Simulation summary

NaCl (space group Fm$\bar{3}$m, No. 225) (under (110)[1$\bar{1}$0] shear, all other stress components relaxed) was studied in r2SCAN meta-GGA (remark: past the first instability in r2SCAN), where its distance between the Na-Cl neighbours that the load stretches most (at 20.1% shear strain) equals 3.196 Å, its distance between the Na-Cl neighbours that the load stretches most (at 21% shear strain) equals 3.217 Å, its distance between the Na-Cl neighbours that the load stretches most (at 22.4% shear strain) equals 3.252 Å, its distance between the Na-Cl neighbours that the load stretches most (at 24.5% shear strain) equals 3.302 Å and its distance between the Na-Cl neighbours that the load stretches most (at 28% shear strain) equals 3.387 Å.
the gas-phase protolysis SnCl2F2 + HF → SnClF3 + HCl was studied in CCSD(T)//ωB97X-D3(BJ), where its reaction enthalpy at 298 K equals 34.8 kJ/mol.
Within HSE06 hybrid DFT, S on Si's site with added H near the interface of SiO2 on Si0.75Ge0.25(001) strained to Si (3.9 Å into the Si0.75Ge0.25 from interface 1) (remark: one site in one model; not checked against measurements) is found to have a binding energy (positive if bound) relative to a free H atom (charge +1 before and after) of 2.78 eV, a binding energy (positive if bound) relative to a free H atom (charge 0 before and after) of 2.54 eV, a binding energy (positive if bound) relative to a free H atom (Fermi level at the VBM of Si0.75Ge0.25) of 2.78 eV, a binding energy (positive if bound) relative to a free H atom (Fermi level at mid-gap of Si0.75Ge0.25) of 2.78 eV and a binding energy (positive if bound) relative to a free H atom (Fermi level at the CBM of Si0.75Ge0.25) of 2.54 eV.
The reaction O-H* + TiBr4 → O-TiBr3* + HBr (first ligand exchange) on hydroxylated TiO$_2$ (anatase) (001), 4.7 terminal OH/nm^2 (slab model with a 1.28 nm² lateral cell) was studied in HSE06-D3(BJ)//r2SCAN+rVV10 (remark: r2SCAN+rVV10 missed its lab check on barriers; a lower path may exist; other bonds change too), where its activation barrier (from the adsorbed state) equals 1.13 eV and its overall barrier (largest rise from any state to a later one, desorption included) equals 1.13 eV.